* KMnFeP2 (P42/mmc): r²SCAN+rVV10 maximum atomic magnetic moment μ_max 3.23 μ_B, magnetization 0.00 T, spin polarization ratio at the Fermi energy (absolute value) 0.0 %
* BaCrSb (P4/nmm): r²SCAN+rVV10 maximum atomic magnetic moment μ_max 3.97 μ_B, magnetization 0.00 T, spin polarization ratio at the Fermi energy (absolute value) 0.0 %, energy advantage of parallel spin alignment over the best alternative arrangement -262.5 meV per magnetic atom
* Be4MnV (#216): DFT (r2SCAN) maximum atomic magnetic moment μ_max 2.63 μ_B, magnetization 0.00 T, spin polarization ratio at the Fermi energy (absolute value) 74 %
* CoTi3B2 (#38): DFT (r2SCAN) (remark: the magnetic order is undecided) maximum atomic magnetic moment μ_max 1.32 μ_B, magnetization 0.00 T, spin polarization ratio at the Fermi energy (absolute value) 0.0 %, energy advantage of parallel spin alignment over the best alternative arrangement -2 meV per magnetic atom